First-principles data

DFT (r2SCAN) run on Sc3Au2Al4 (space group C2/m) finished: spectral reflectance R(λ) at 450 nm = 41 %, spectral reflectance R(λ) at 550 nm = 49 %, spectral reflectance R(λ) at 633 nm = 53 %, spectral reflectance R(λ) at 650 nm = 54 %
DFT (r2SCAN) run on C₄HN₇O₃ (space group P2₁/c) finished: r2SCAN gap without SOC = 2.38 eV
DFT (r2SCAN) run on LaTi₂Pt₂ intermetallic (space group I4/mmm) finished: total magnetic moment per atom = 0.00 Bohr magnetons per atom
DFT (r2SCAN) run on WPd₃Pt₁₂ intermetallic (space group P4/mmm) finished: shortest Pt–Pt distance = 2.73 Å, nearest-neighbour bond length d(W–Pt) = 2.73 Å, nearest-neighbour bond length d(Pd–Pt) = 2.77 Å
hybrid DFT (HSE06) run on Ca3CeMn4O12 (space group Pm) finished: calculated bandgap energy = 0.00 eV
DFT (r2SCAN) run on ZrAuInGa intermetallic (space group Pmmm) finished: Zr 4d PDOS per atom integrated over occupied states = 3.3, barycentre of the filled part of the Zr 4d band referenced to the Fermi energy = -2.17 eV, Au 5d PDOS per atom integrated over occupied states = 9.6, barycentre of the filled part of the Au 5d band referenced to the Fermi energy = -4.99 eV, In 5s PDOS per atom integrated over occupied states = 1.1, barycentre of the filled part of the In 5s band referenced to the Fermi energy = -6.11 eV
DFT (r2SCAN) run on Cs₂AgMgF₆ (cesium silver magnesium fluoride) (space group P4/mmm) finished: Cs 5p PDOS per atom integrated over occupied states = 5.9, DOS-weighted average of E − E_VBM over occupied Cs 5p states = -4.99 eV, Ag 4d PDOS per atom integrated over occupied states = 9.3, DOS-weighted average of E − E_VBM over occupied Ag 4d states = -2.58 eV, F 2p PDOS per atom integrated over occupied states = 5.8, DOS-weighted average of E − E_VBM over occupied F 2p states = -2.14 eV
DFT (r2SCAN) run on Zr₅SnP₂ (zirconium tin phosphide) (space group I4/mcm) finished: atomic volume = 19.7 A^3/atom